DFT results

| compound | system | theory | remark | initial-state Bader charge of N (no core hole) [e] | final-state Bader charge of N, including the core-hole charge [e] | increase in the adsorbate's Bader electron population with the core hole (an overestimate of the charge transfer) |
|---|---|---|---|---|---|---|
| GaN(10-10), with one F on each top Ga and one H on each top N | N atom (in C8H25HfN4; bonded to H, 2 C and Hf; donating an H bond to N) of reacted Hf(NMe2)4 (turned into C8H25HfN4 (with H from the slab, on F)), adsorbate coverage of 1.01 per nm² | r2SCAN on r2SCAN+rVV10 geometries | other products may be lower | -1.22 | -1.22 | 0.11 |